r2SCAN+rVV10 shifted to the HSE06 gap predicts that Br6CsRbTi (space group P312) has a static index of refraction (electronic only) of 1.84, a high-frequency dielectric constant of 3.39, an index of refraction at 589 nm of 1.98, a birefringence in the long-wavelength limit of 0.024, a birefringence (λ = 589 nm) of 0.067 and an Abbe number Vd of 6.1.
r2SCAN shifted to the HSE06 gap predicts that InLi4O6Tc (space group C2) has a static index of refraction (electronic only) of 2.47, a high-frequency dielectric constant of 6.08, an index of refraction at 589 nm of 1.85, a birefringence in the long-wavelength limit of 0.542, a birefringence (λ = 589 nm) of 2.078 and a threshold energy for direct absorption of 1 per micrometer of 1.58 eV.